DFT results

We ran PBEsol on MgCdSi2P4 (I-4) (+1.2% biaxial strain in the (001) plane) and found that its computed band gap is 1.22 eV.
We ran LC-ωPBE on chalcopyrite cadmium silicon phosphide and found that its computed band gap is 6.30 eV. Experimentally, it has a band gap of 2.2 eV (chalcopyrite, 0 K).
We ran HSE06 on PtAl7 (C2/m) and found that its computed band gap is 0.00 eV.
When HfPdSi (P-62m) is calculated with LDA, the computed band gap is 0.00 eV.
When CdSc4C2S (P-6m2) (on the lattice of MgSc4C2S) is calculated with HSE06, the computed band gap is 0.00 eV.
We ran SCAN on mercury selenide (Cmc21) and found that its computed band gap is 0.00 eV. Experimentally, HgSe (F-43m) has a band gap of 0.0 eV (zero-gap material).
When Lu3BiO4Br4 (I4mm) is calculated with TASK, the computed band gap is 4.64 eV.
We ran HISS on CoSnO2 (P63/mmc) (using the CrSnO2 cell parameters) and found that its computed band gap is 0.00 eV.
We ran HLE17 on SiC2O4 (C2/c) and found that its computed band gap is 2.07 eV.
When strontium orthosilicate (I4/mmm) is calculated with HSE06, the computed band gap is 5.81 eV.
We ran HSE03 on BaIrSiO6 (P312) (uniaxial strain ε = -1% along [11-20]) (remark: doubtful) and found that its computed band gap is 0.72 eV.
When TaNbSSe3 (P3m1) is calculated with HSE06+D3(BJ), the computed band gap is 0.00 eV.